Calculated properties

Crystal, Case, Theory, Remark, Sliding energy measured from the AbbA BccB registry [meV per unit cell], Interlayer distance between facing atomic planes [Å]
AbbA AbbA stacking of a parallel GaSe bilayer, "biaxial strain of -4%, stacking sequence read from the bottom up, capital letters denote anions", DFT-LDA, not checked against measurements, 45.81, 3.811